Simulation summary

Within hybrid DFT (HSE06), O-site C near the a-SiO2/a-InGaZnO4 interface (1.7 Å into the a-InGaZnO4 from interface 1) (remark: one site in one model; a metastable level; includes a wider rearrangement of the stack; an unsure charge correction; this method missed its lab check) is found to have a +5/+4 CTL referenced to the VBM of amorphous InGaZnO4 of 1.15 eV.
Within hybrid DFT (HSE06), V_Al with added H near the a-Al2O3/a-InGaZnO4 interface (1.8 Å into the a-Al2O3 from interface 1) (remark: one site in one model; the passivant doesn't stay bonded at the defect; its depth differs with its charge; this method missed its lab check) is found to have a 0/-2 CTL referenced to the VBM of amorphous InGaZnO4 of 1.34 eV.